Computed values

formula & symmetry & method & remark & magnetic moment per atom [Bohr magnetons per atom] \\
\hline
Ti2W & I4/mmm & DFT-r2SCAN & - & 0.35 \\
VFe3B4 & Pmmn & DFT-r2SCAN & the magnetic order is undecided & 0.75 \\
ordered PtGe0.5Si0.5 & P21 & DFT-r2SCAN & - & 0.00 \\
ordered Hf0.25Ti0.75O2 & C222 & DFT-r2SCAN & - & 0.00 \\
As2MgO6 & P42/mnm & DFT-HSE06 & - & 0.00 \\
ordered TaSe0.25S1.75 & P-3m1 & r2SCAN+rVV10 & the magnetic order is undecided & 0.00 \\
MgP4Si2Zn & I-4 & r2SCAN+rVV10 & - & 0.00 \\
brucite magnesium hydroxide & - & r2SCAN+rVV10 & - & 0.00 \\
AgIn2O4Rb & P63/mmc & DFT-r2SCAN & - & 0.00 \\
As2OsPt2Sb2Te2 & P21 & r2SCAN+rVV10 & - & 0.00 \\
ZnSnN2 & P-4m2 & r2SCAN+rVV10 & - & 0.00 \\
Ag16Al8B7ReSe32 & P-4 & HSEsol & - & 0.00 \\
Ni2Sc3Zr3 & Cm & DFT-r2SCAN & - & 0.00 \\
CrMg24O32V3Zn4 & P4/mmm & r2SCAN+U & the magnetic order is undecided & 0.02 \\
Sb3Zr & P21/m & r2SCAN+D4 & - & 0.00 \\
GeH8O16Si3Sr4 & P1 & DFT-r2SCAN & - & 0.00 \\